Computed values

Within DFT (PBEsol), the Fe_Zr defect in cubic zirconium vanadate (Pa-3) (1 in 4) is found to have a net magnetic moment of the simulation cell (spin only) of 2 μ_B and a maximum site-projected spin moment of 1.486 μ_B.
Within HSE12s, P substituting for Se in MnAgIn2Se4 (I-42m) (1 in 16) is found to have a net magnetic moment of the simulation cell (spin only) of 19.2 μ_B and a maximum site-projected spin moment of 4.588 μ_B.